An In-on-Sn substitution (site 2 of 2) in MgZnSn2O6 [R3] (1-in-8 replacement) was studied in GGA-PBE, where its cell spin magnetic moment equals 1 Bohr magnetons and its largest single-site spin moment (m_max) equals 0.086 Bohr magnetons.
A neutral vacancy on the O sublattice (next to 2 Ti and 1 Zr) in ZrTiO4 [I-4m2] (30-atom simulation cell, +1.6% equibiaxial strain parallel to (001)) was studied in GGA-PBE (remark: doubtful: the moment doesn't fit the electron count, so bands are partly filled on this k-mesh), where its cell spin magnetic moment equals 1.118 Bohr magnetons and its largest single-site spin moment (m_max) equals 0.226 Bohr magnetons.
Within GGA-PBEsol, a neutral vacancy on the Cd sublattice (next to 1 Se and 3 Te) in Cd2SeTe [R3m] (supercell of 28 atoms) (remark: doubtful: the moment doesn't fit the electron count, so bands are partly filled on this k-mesh) is found to have a cell spin magnetic moment of 0.748 Bohr magnetons and a largest single-site spin moment (m_max) of 0.094 Bohr magnetons.
Sb substituting for Te in WMoSe3Te [P3m1] (1 in 4) was studied in rev-vdW-DF2 (remark: doubtful: the moment doesn't fit the electron count, so bands are partly filled on this k-mesh), where its cell spin magnetic moment equals 0.628 Bohr magnetons and its largest single-site spin moment (m_max) equals 0.074 Bohr magnetons.
Within GGA-PBE, a neutral W antisite on the Se site (site 5 of 7) in WMo3SSe7 [P3m1] (supercell of 36 atoms) (remark: doubtful: the moment doesn't fit the electron count, so bands are partly filled on this k-mesh) is found to have a cell spin magnetic moment of 1.25 Bohr magnetons and a largest single-site spin moment (m_max) of 0.964 Bohr magnetons.
A neutral vacancy on the N sublattice (next to 1 Ge and 2 Si) in GeSi5N8 [I-4] (supercell of 28 atoms) was studied in GGA-PBE, where its cell spin magnetic moment equals 0.999 Bohr magnetons and its largest single-site spin moment (m_max) equals 0.160 Bohr magnetons.
Within r²SCAN+rVV10, a neutral vacancy on the Fe sublattice in Sr2FeH6 [Fm-3m] (supercell of 36 atoms) is found to have a cell spin magnetic moment of 2 Bohr magnetons and a largest single-site spin moment (m_max) of 0.773 Bohr magnetons.
A neutral vacancy on the Cl sublattice (site 2 of 2) in Cs2PtCl3F3 [Fmm2] (supercell of 36 atoms) was studied in r²SCAN, where its cell spin magnetic moment equals 1 Bohr magnetons and its largest single-site spin moment (m_max) equals 0.407 Bohr magnetons.
A Se-on-Sb substitution (site 1 of 5) in In4Al2PSb5 [P3m1] (1-in-15 replacement) was studied in r²SCAN (remark: doubtful: the moment doesn't fit the electron count, so bands are partly filled on this k-mesh), where its cell spin magnetic moment equals 0.575 Bohr magnetons and its largest single-site spin moment (m_max) equals 0.043 Bohr magnetons.
A neutral Co antisite on the Al site (8-fold site) in RuCo3Al4 [P4/mmm] (supercell of 32 atoms) was studied in GGA-PBEsol (remark: doubtful), where its cell spin magnetic moment equals 4.413 Bohr magnetons.
Within GGA-PBE, a neutral Si vacancy (site 1 of 3) in HfTiZr2Si4O16 [C2] (24-atom cell) is found to have a cell spin magnetic moment of 4 Bohr magnetons and a largest single-site spin moment (m_max) of 0.633 Bohr magnetons.
A Cl-on-Se substitution (6-fold site) in a sheet of Bi2Se3 (biaxial strain ε∥ = +1%, Cl doping level 8.33%) was studied in GGA-PBE (remark: doubtful: the moment doesn't fit the electron count, so bands are partly filled on this k-mesh), where its cell spin magnetic moment equals 0.554 Bohr magnetons and its largest single-site spin moment (m_max) equals 0.033 Bohr magnetons.
C substituting for N in wurtzite InN [P63mc] (25% C) was studied in GGA-PBE (remark: doubtful), where its cell spin magnetic moment equals 0.110 Bohr magnetons and its largest single-site spin moment (m_max) equals 0.069 Bohr magnetons.
A Sb-on-Ge substitution in Ge3SiO8 [R-3] (1-in-6 replacement) was studied in r²SCAN (remark: doubtful: the moment doesn't fit the electron count, so bands are partly filled on this k-mesh), where its cell spin magnetic moment equals 0.724 Bohr magnetons and its largest single-site spin moment (m_max) equals 0.243 Bohr magnetons.
Within rev-vdW-DF2, a Cr-on-Pt substitution in SnPtS4 [P3m1] (1-in-4 replacement) is found to have a cell spin magnetic moment of 2.001 Bohr magnetons and a largest single-site spin moment (m_max) of 2.573 Bohr magnetons.
Within PBE+D3, a P-on-Te substitution (next to 3 Ga) in InGaTe2 [P-6m2] (1-in-16 replacement) (remark: doubtful) is found to have a cell spin magnetic moment of 0.000 Bohr magnetons and a largest single-site spin moment (m_max) of 0.000 Bohr magnetons.